With HISS, we obtain for an unsaturated Ga bond with As_2O back-bonds near the interface of Al2O3 on cation-terminated In0.5Ga0.5As(001) (0.5 Å into the In0.5Ga0.5As from interface 1, the upper cation-terminated (001) face of In0.5Ga0.5As against Al2O3, total charge 0, reaction: Ga• + H2 → Ga-H + H) (remark: one path at one site in one model; not checked against measurements) a reaction energy from separated reactants to separated products of 1.35 eV.
With r2SCAN+rVV10, we obtain for ZrO2:(Y,V) in the polar Pca2₁ phase, on 3.12% and 3.12% of cation sites respectively (stress-free, one quasi-random Zr30YVO64 cell, uniform polarization reversal with oxygen crossing the cation planes, through Pbcm) a volume per cation site (at the transition state) of 33.05 Å³ and a theoretical band gap (at the transition state) of 2.09 eV.
Calculations on perovskite (SrTiO3)_8 containing 4 Sr-site Ba and 4 Ti-site Hf (one quasi-random cell, stress-free, space group Cc, pseudocubic axes a ≤ b ≤ c, single domain at 0 K and fixed strain) with LDA (remark: the same calculation in r2SCAN+rVV10 missed its lab check; the cell is polar, so this may be a frozen ferroelectric's response; omits the quantum motion that keeps real SrTiO3 non-polar) yield a lowest principal static permittivity of 46.5, a middle principal static permittivity of 48.9 and a highest principal static permittivity of 65.6.
Calculations on the Ga–Li complex (Ga_{Ge}–Li_{i}) in diamond-cubic Ge (at the measured lattice, charge 0, C3v symmetry, local vibrational mode: the 2nd highest of 2, 2-fold degenerate) with RPBE yield a harmonic wavenumber (64-site cell, one k-point) of 356 cm-1.
Calculations on a Mg atom (bonded to 2 C, and to 3 O of the surface) of intact adsorbed Mg(EtCp)2 on hydroxylated α-Al2O3(0001), with 15.3 bridging OH per nm² (coverage 0.73 per nm²) with r2SCAN ΔSCF on r2SCAN+rVV10 geometries (remark: its lab check passed, but had no case like this; partly dissociated, with a bond stretched by over 18%; its calibration, in a metal, may not carry over) yield a core-level Mg 2p3/2 binding energy (from the vacuum level of the adsorbate-free surface, calibrated to one measured line) of 53.81 eV.
Calculations on a C atom (in C6H15O3Ti; bonded to H, O and 2 C; one of 2 alike) of the adsorbed product of the step O-Ti(OiPr)3* + H2O → O-Ti(OH)(OiPr)2* + iPrOH (earlier: Ti(OiPr)4 binds at O-H and loses OiPr as iPrOH) on amorphous Ta2O5 surface with OH at an areal density of 4.7 nm⁻² (coverage 0.79 per nm²) with HSE06 ΔSCF on r2SCAN+rVV10 geometries (remark: not checked against measurements; one small patch, and a learned potential made the glass; the surface is metastable, as it has a lower form; the product may have lower forms) yield a core-level C 1s binding-energy shift (relative to C bonded to H, O and 2 C in gaseous Ti(OiPr)4) of -0.95 eV.
With LAK on r2SCAN geometries, we obtain for an O atom (bonded to 2 Ga and 1 Zn at 1.85 to 2.07 Å) in amorphous In-Ga-Zn oxide (In:Ga:Zn = 1:2:1) (defect-free, quenched sample 6) (remark: such values missed their lab check; a learned potential made the glass) a quadrupole coupling C_Q of ¹⁷O of 4.16 MHz.
Calculations on an ordered monolayer of the alcohol C12H26O (R-OH → RO* + ½ H2, R = dodecyl) on unmodified RuAl (110) surface (5.32 molecules per nm², 2 per cell) with rev-vdW-DF2 (remark: this kind of calculation missed its lab check; r2SCAN+rVV10's magnetism here may be an artefact; such changes were mostly too negative) yield a change in work function on coating of -2.18 eV.
With r2SCAN-D4/SMD//B3LYP-D4, we obtain for hydrolysis of the Sc–O bond in the Sc2O3 cluster model ScCl2(H2O)-OSc(OH)2(H2O) by H2O in aqueous solution (3 further explicit waters, in pure water, hydrolysis) (remark: this method missed its lab check; the metal has fewer neighbors than in many solids, so may react far more easily than its film; the metal may hold too few waters; ωB97M-V's barriers on metals are below measured ones; forms with a further bridge, which can be much lower, were left out) a Gibbs energy barrier at 25 °C (largest rise from the reactants or any minimum reached first) of 49.3 kJ/mol and a log10 of the Eyring rate per bond in s⁻¹ (25 °C, in pure water) of 4.2.
Calculations on the Ga–Mg complex (Ga_{Si}–Mg_{Si}) in low quartz (SiO2) (charge -1, atom: Ga with 4 O at 1.77 to 1.97 Å, part of the defect) with PBEsol ΔSCF on r2SCAN geometries (remark: such values missed their lab check, which had only other elements) yield a core-level Ga 2p binding-energy shift (relative to Ga on Si's site at charge -1) of 0.82 eV.
Calculations on CH3CHCH2_ads → CH3CCH2_ads + H_ads on aluminum-terminated Ni2Al3(10-11) with harmonic transition-state theory on RPBE//rev-vdW-DF2 yield a log10 of the forward rate constant in s⁻¹ (200 °C) of 0.7, a log10 of the forward rate constant in s⁻¹ (300 °C) of 2.9, a log10 of the forward rate constant in s⁻¹ (400 °C) of 4.5, a log10 of the backward rate constant in s⁻¹ (300 °C, per site at unit coverages) of 7.3 and a log10 of the reaction probability per collision from the gas (300 °C) of -6.6.
With r2SCAN + T-matrix and Boltzmann transport, we obtain for W at a substitutional site in c-Si (charge -1, 1 unpaired electron, no free-carrier scattering, 1e20 defects/cm³) (remark: this method missed its lab check on dopants that give free carriers; leaves out scattering by the defect's spin or reorientation; sensitive to a small gap between the defect's levels) a lattice thermal conductivity at 300 K (free paths limited by boundaries to 20 nm) of 12.6 W/(m K), a lattice thermal conductivity at 300 K (free paths limited by boundaries to 100 nm) of 22.6 W/(m K) and a lattice thermal conductivity at 300 K (free paths limited by boundaries to 1000 nm) of 31.6 W/(m K).